The reaction O-Ti(OiPr)3* + H2O → O-Ti(OH)(OiPr)2* + iPrOH (co-reactant's ligand exchange; following O-H* + Ti(OiPr)4 → O-Ti(OiPr)3* + iPrOH; the grafted Ti is bonded to one O and one OH of the surface) on hydroxylated anatase TiO₂(001) surface with a terminal OH density of 4.7 nm⁻² (A = 1.28 nm² per surface cell) was studied in r²SCAN+rVV10 (remark: other bonds change too; the saddle covers only a later part of the step), where its transition-state interatomic distance of the Ti–O bond made in the reaction equals 2.05 Å, its TS bond distance H-O, shorter of the two bonds formed in the reaction equals 0.97 Å, its TS bond distance H-O, longer of the two bonds formed in the reaction equals 1.19 Å, its transition-state interatomic distance of the O–H bond broken in the reaction, smaller of two values equals 1.23 Å, its R(O-H) in the transition-state geometry, longer of the two bonds broken equals 3.11 Å and its d(Ti–O) at the TS (bond cleaved) equals 2.11 Å.
Within r²SCAN+rVV10, the etch step (*N)2TiF2 + H2O(g) → (*N)TiF2(OH) + *NH (H2O breaking the Ti-N back bond; once the site has reacted with 1 HF; Ti in place of the reacting Si atom; the site also has a dative bond to *NH2) on (0001) face of beta-Si₃N₄ carrying 6.0 NH₂ and 6.0 NH groups per square nanometer (simulation cell of 1.50 nm²) is found to have a Ti-O distance at the transition state (a bond that the reaction forms) of 2.21 Å, a N-H distance at the transition state (a bond that the reaction forms) of 1.29 Å, a scissile O–H bond length in the transition structure of 1.22 Å, a scissile Ti–N bond length in the transition structure of 2.26 Å and a lower limit of the transition-state imaginary vibrational frequency of 863 1/cm.